hexagonal boron nitride, boron-site carbon neighboring a boron vacancy (CB–VB), at the measured lattice, charge -2, atom: B with 4 N at 1.54 to 1.62 Å, 1.6 Å from the defect by r2SCAN ΔSCF (remark: such values missed their lab check, which had only other elements) => B 1s core-level binding energy shift from the defect-free crystal -1.81 eV, initial-state term of ΔEB(B 1s) (defective minus perfect crystal) -1.76 eV, core-hole screening component of the boron 1s XPS chemical shift vs. the defect-free crystal -0.05 eV
hydroxylated hexagonal La2O3(0001) with a surface OH concentration of 10.0 × 10¹⁴ cm⁻², B atom (in B2H6; bonded to 4 H) of reacted B2H6 (rearranged), coverage 0.83 per nm² by r2SCAN ΔSCF on r2SCAN+rVV10 geometries (remark: not checked against measurements; one of several forms of this termination; the surface is metastable, as it has a lower form; other products may be lower; a little less sure, as it converged slowly) => ΔBE(B 1s) vs. B bonded to 4 H and B in B2H6(g) -4.74 eV, B 1s BE shift due to final-state effects (ref. B bound to 4 H and B in B2H6 vapour) -2.05 eV
bromellite (beryllium oxide), beryllium-site boron (BBe), charge -3, atom: B with 1 O at 1.38 Å and 4 Be at 1.77 to 2.06 Å, part of the defect by r2SCAN ΔSCF (remark: such values missed their lab check, which had only other elements) => B 1s core-level shift with respect to B_Be in the +1 charge state -8.37 eV, B 1s BE shift due to initial-state effects, relative to the B-on-Be defect at q = +1 -7.31 eV, final-state component of the B 1s CLS (vs. B_Be with q = +1) -1.06 eV